Simulation summary

Crystal & System & Method & Remark & Lower bound on log₁₀(r_TiN(100)/r_Al₂O₃) at 400 °C & Upper-bound log10 uptake-rate ratio TiN(100)/Al₂O₃ at 400 °C \\
\hline
bare TiN(100) against amorphous Al₂O₃ terminated by 7.2 OH per nm² & initial uptake of MoOCl4 after the inhibitor pyridine (100 Pa; a layer with a one-molecule gap in each cell wherever it stays), precursor pressure of 10 Pa & transition-state theory on rev-vdW-DF2//r²SCAN+rVV10 (no better than guessing on published processes) & this method missed its lab check on sticking probabilities; first steps on ideal surfaces, not a film's selectivity; one patch of a glass that a learned potential made; the limits are for a further step that takes 1 s or no time; the slab has a lower form; this approach missed its lab check on selectivity; uptake on TiN(100) may be too high & -3.7 & 0.0 \\